Simulation summary

Compound  Space group  System  Method  Ionization energy [eV]
CaO6S2  -  substitutional scandium impurity at the calcium site in a sheet, 1 of 4 replaced  HSE06 hybrid DFT  3.90
(010) Al4AsGaP4 surface  #8  d_slab = 5.8 Å  GGA-PBEsol  5.55
(001) Ba2GeO4 surface  #139  d_slab = 19.4 Å  WC  2.61
ordered NiSe0.5S1.5  #164  two-dimensional crystal, 1-layer slab  HISS  6.08